Simulation summary

Al₃In₅Ba₂ (space group P4̄m2, tetragonal) was studied in r2SCAN meta-GGA, where its a equals 4.841 Å, its unit-cell parameter c equals 11.74 Å, its crystal density equals 5.611 g/cm^3, its nearest-neighbor distance averaged over all atoms equals 2.984 Å, its shortest bond length from Al to its first coordination sphere equals 2.735 Å and its longest Al–X distance (X = first-shell neighbor) equals 2.804 Å.